Calculated properties

| crystal | functional | binding energy per monomer [kJ/mol] | nonadditive fraction of the interaction energy [%] | Δr_max(H–F) [pm] |
|---|---|---|---|---|
| (HF)3(H2S)(NH2F) system | PySCF (B3LYP-D4) | 32.7 | 33.7 | 11.2 |